Simulation summary

## TiV2WN2 in Imm2, no. 44, (1 0 0) facet, thickness t = 5.9 Å
HSE12 results
remark: doubtful: it includes the strain energy of another functional's geometry
surface energy: 2.20 J/m²

## Y3GeTe2 in Immm, no. 71, (1 0 0) facet, thickness t = 4.2 Å
PBEsol results
surface energy: 0.98 J/m²

## NbRh in Pmma, no. 51, (1 1 0) facet, thickness t = 7.8 Å
HSEsol results
remark: doubtful: it includes the strain energy of another functional's geometry
surface energy: 2.82 J/m²

## Ti4Pt5Zn in P4/mmm, no. 123, (1 1 0) facet, thickness t = 7.9 Å
r2SCAN+SOC results
remark: doubtful: it includes the strain energy of another functional's geometry
surface energy: 2.16 J/m²

## UAs2 in Pnma, (010) surface, 5.7 Å film
PBEsol results
surface energy: 1.27 J/m²

## Na2CrO4 in I-42m, (100) surface, 11.0 Å film
PET-OMat-S (machine-learned potential) results
surface energy: 0.27 J/m²

## PuPt2Si2 in P4/nmm, no. 129, (1 0 0) facet, thickness t = 6.3 Å
MACE-MPA-0 (machine-learned potential) results
remark: not the ground state
surface energy: 1.22 J/m²

## MnCo5Ga6 in Immm, (001) surface, 18.0 Å film
PBEsol results
surface energy: 1.63 J/m²

## Zr2Ti2N3 in C2/m, no. 12, (0 0 1) facet, thickness t = 10.2 Å
r2SCAN+SOC results
remark: doubtful: it includes the strain energy of another functional's geometry
surface energy: 2.11 J/m²

## Y4CuZn2Ga in R-3m, no. 166, (11-20) facet, thickness t = 4.9 Å
HSE03 results
remark: doubtful: it includes the strain energy of another functional's geometry
surface energy: 1.13 J/m²

## InGeTe3 in P2_1/m, no. 11, (0 1 0) facet, thickness t = 8.5 Å
HSE06 results
remark: doubtful: it includes the strain energy of another functional's geometry
surface energy: 0.21 J/m²

## TaNb4 in I4/m, no. 87, (0 0 1) facet, thickness t = 9.8 Å
r2SCAN+D3(BJ)-ATM results
surface energy: 2.76 J/m²

## MgLaZn2In in I-4m2, no. 119, (1 0 0) facet, thickness t = 6.6 Å
HSE06 results
remark: doubtful: it includes the strain energy of another functional's geometry
surface energy: 1.08 J/m²

## ScTiN in Pnma, no. 62, (1 0 0) facet, thickness t = 10.6 Å
r²SCAN results
remark: doubtful: the cells may differ in a second way, such as a distortion that only some of them made, so their differences needn't come from the stated change
surface energy: 1.81 J/m²

## Tl2RuCl2Br4 in C2/m, no. 12, (1 1 0) facet, thickness t = 17.0 Å
SevenNet-l3i5 (machine-learned potential) results
surface energy: 0.03 J/m²

## CdAs2 in P41212, (001) surface, 15.5 Å film
r²SCAN results
surface energy: 0.35 J/m²

## Ir3Cu4Al3 in P2/m, no. 10, (1 0 0) facet, thickness t = 16.9 Å
r²SCAN results
surface energy: 1.94 J/m²

## Sc3Rh4Zn in R-3m, no. 166, (10-10) facet, thickness t = 3.8 Å
r²SCAN results
surface energy: 1.96 J/m²

## Ca6Pt5Au in Immm, no. 71, (0 0 1) facet, thickness t = 7.3 Å
HSE06 results
remark: doubtful: it includes the strain energy of another functional's geometry
surface energy: 0.83 J/m²

## Ba2FeBiO6 in Fm-3m, (110) surface, 8.7 Å film
HSE06 results
remark: not the ground state; doubtful: it includes the strain energy of another functional's geometry
surface energy: 0.50 J/m²

## MgRhCuSn in F-43m, no. 216, (1 1 0) facet, thickness t = 4.4 Å
r2SCAN+SOC results
remark: doubtful: it includes the strain energy of another functional's geometry
surface energy: 0.95 J/m²

## La2SbO2 in I4/mmm, no. 139, (1 0 1) facet, thickness t = 7.7 Å
r²SCAN results
remark: doubtful: the cells may differ in a second way, such as a distortion that only some of them made, so their differences needn't come from the stated change
surface energy: 0.76 J/m²

## YCuO3 in Pnma, no. 62, (1 0 0) facet, thickness t = 6.2 Å
HSE06 results
surface energy: 1.00 J/m²

## BaAuSn in P-6m2, no. 187, (11-20) facet, thickness t = 9.8 Å
SG4 results
remark: doubtful: it includes the strain energy of another functional's geometry
surface energy: 0.76 J/m²

## YbCuBi in P63mc, (10-10) surface, 4.0 Å film
r²SCAN results
surface energy: 0.85 J/m²

## Ta2NbW3 in Cmmm, no. 65, (0 1 0) facet, thickness t = 6.8 Å
r²SCAN results
surface energy: 3.08 J/m²

## Pb2HgS3 in C2/m, (001) surface, 12.0 Å film
HSE06 results
surface energy: 0.11 J/m²

## Sc2TiZn3 in P4/mmm, (110) surface, 6.9 Å film
PBEsol results
surface energy: 1.58 J/m²

## Ir5Rh4 in Immm, no. 71, (0 0 1) facet, thickness t = 5.7 Å
HISS results
remark: doubtful: it includes the strain energy of another functional's geometry
surface energy: 3.44 J/m²

## PtNi3Si4 in P21/m, (010) surface, 8.5 Å film
SevenNet-0 (machine-learned potential) results
surface energy: 1.26 J/m²

## CaAuGa in C2/m, no. 12, (1 0 0) facet, thickness t = 7.7 Å
r²SCAN results
surface energy: 1.06 J/m²

## Sc6Se2S3 in C2/m, no. 12, (0 1 0) facet, thickness t = 5.5 Å
PBEsol results
surface energy: 1.15 J/m²